| Formula | Symmetry | Functional | H–O nearest-neighbor distance [Å] | H–N nearest-neighbor distance [Å] | C–H nearest-neighbor distance [Å] | C–O nearest-neighbor distance [Å] | C–N nearest-neighbor distance [Å] | Closest C–C contact distance [Å] |
|---|---|---|---|---|---|---|---|---|
| C10H16N2O7 | #1 | r2SCAN+rVV10 | 0.97 | 1.01 | 1.08 | 1.22 | 1.33 | 1.36 |